According to r²SCAN+rVV10 with HSE06 band edges, vanadium replacing Cd in zinc-blende CdTe (remark: spin-orbit coupling matters here, and is left out; less sure for a partly filled d or f shell; this method missed its lab check) has a (0/+) level relative to the valence band maximum of 0.88 eV and a (0/+) level's depth below the conduction band minimum of 0.69 eV.